First-principles data

PdPtF6 (space group R-3)
functional: DFT-r2SCAN
nearest-neighbour bond length d(Pt–F): 1.95 Å
nearest-neighbour bond length d(Pd–F): 2.16 Å